PtPd<sub>3</sub>Si<sub>4</sub> in P4mm | PET-OMat-S (machine-learned potential) | elastic constant C44: 66.30 GPa | Poisson's ratio (Hill average): 0.357
InS (indium monosulfide), 2D sheet | SCAN | computed smallest direct gap: 2.301 eV
wurtzite LiF in P63mc, +1% biaxial strain in the (11-20) plane | WC | computed smallest direct gap: 7.365 eV [expt.: unstrained LiF (Fm-3m): band gap 14.2 eV (single crystal, direct)]
1T-platinum ditelluride, biaxial ε<sub>∥</sub> = -1.5%, (10-10) plane | PBE+SOC | density of states within about 0.2 eV of the Fermi level: 0.433 states/eV per atom | mean Fermi velocity: 5.180 10⁵ m/s
CoNiB in Ima2 | DFT-PBEsol | energy of formation: -0.3 eV per atom
LaGaO<sub>3</sub> (lanthanum gallate) in Imma, biaxial ε<sub>∥</sub> = +0.75%, (010) plane | DFT-PBEsol | computed band gap: 3.4 eV [expt.: unstrained LaGaO3 (orthorhombic perovskite, Pnma): band gap 4.4 eV]
ZrSn<sub>2</sub>PtSe<sub>8</sub> in C2/m, shear strain of +1.5% between the [001] and [010] directions | DFT-PBEsol | energy relative to the unstrained cell: 0.242 meV/atom | shear stress: 0.204 GPa
FeNbSe<sub>4</sub> in Cm, (100) plane strained biaxially by +1%, remaining dimensions unchanged | DFT-r2SCAN | density of states at the Fermi level: 0.240 states/eV per atom